Simulation summary

formula  space group  method  remark  energy of mixing from MgHg4S4Te and MgHg4Se4Te in the I-4m2 structure [meV/atom]
Mg2Hg8SeS7Te2  C2  MS1  doubtful: it includes the strain energy of another functional's geometry  -6.349
MgHg₄Se₂S₂Te  C2  DFT (PBEsol)  -  -9.051
MgHg4Se3STe  C2221  HSE06 hybrid DFT  doubtful: it includes the strain energy of another functional's geometry  -8.930